Computed values

formula  space group  theory  oxygen adsorption energy E_ads at the HSE06-D4 level [eV]
(001)-oriented RhAsSe surface  No. 61  the study of adsorption in HSE06+D4 (starting from r2SCAN+rVV10's structures)  1.95